formula; case; functional; remark; ⁷¹Ga quadrupolar coupling constant C_Q [MHz]
low-density amorphous InGaZnO4 (5.53 g/cm³); Ga atom (bonded to 4 O at 1.82 to 1.86 Å), pristine structure from quench run 2; r²SCAN with semicore states; "such values missed their lab check; a learned potential made the glass; the sign means little, as η is near 1"; -13.4